First-principles data

1. interstitial H in amorphous InGaZnO4 of low density (5.24 g/cm³), 168-atom sample no. 3: DD-PBE0 + transition-state theory with r2SCAN prefactors (remark: a learned potential made the glass; the activation energy is too high, to judge by measurements) log10 of the defect's diffusivity in cm²/s (at 100 °C, Fermi level at the conduction band minimum, with trapping at charge -1) -26.3, log10 of the defect's diffusivity in cm²/s (at 200 °C, Fermi level at the conduction band minimum, with trapping at charge -1) -21.1, log10 of the defect's diffusivity in cm²/s (at 300 °C, Fermi level at the conduction band minimum, with trapping at charge -1) -17.7, log10 of the defect's diffusivity in cm²/s (at 400 °C, Fermi level at the conduction band minimum, with trapping at charge -1) -15.2